Computed values

crystal & case & theory & remark & log10(kf/s⁻¹) at 300 °C starting from the adsorbed pre-reaction complex & log10(kf/s⁻¹) at 400 °C starting from the adsorbed pre-reaction complex \\
\hline
α-cristobalite SiO2(101) at a hydroxyl coverage of 4.9 nm⁻² (one OH per silanol Si) & reaction O-Si(SiCl3)(OH)2* + H2O → O-Si(OH)3* + SiHCl3 (co-reactant's ligand exchange; following O-H* + Si2Cl6 → O-Si(SiCl3)Cl2* + HCl and then O-Si(SiCl3)Cl2* + H2O → O-Si(SiCl3)Cl(OH)* + HCl and then O-Si(SiCl3)Cl(OH)* + H2O → O-Si(SiCl3)(OH)2* + HCl; the grafted Si is bonded to one O of the surface; SiCl3 = trichlorosilyl), 1.63 nm² surface cell & transition-state theory on HSE06-D3(BJ)//r2SCAN+rVV10 with a ωB97M-V cluster correction & r2SCAN+rVV10 missed its lab check on barriers; a higher saddle may lie on the way & 1.9 & 3.3 \\